DFT results

Within GFN1-xTB (tight binding), Ge4Si3C3 (R3m, rhombohedral) (at 3 GPa) is found to have a DOS within ~0.2 eV of EF of 0.394 states/eV per atom. GePbCSn (Pmm2, orthorhombic) was studied in DFT (PBEsol), where its DOS within ~0.2 eV of EF equals 0.334 states/eV per atom and its mean Fermi speed equals 6.547 10⁵ m/s. the tantalum niobium nitride TaNb4N5 (Cm, monoclinic) (-2% uniaxial strain along [001]) was studied in DFT (PBEsol), where its DOS within ~0.2 eV of EF equals 0.109 states/eV per atom, its E_strained − E_unstrained equals 9.103 meV atom⁻¹ and its σ (uniaxial, tension positive) equals -13.44 GPa. Within vdW-DF-cx, WC-type VN (P-6m2, hexagonal) (remark: doubtful) is found to have a DOS within ~0.2 eV of EF of 0.147 states/eV per atom.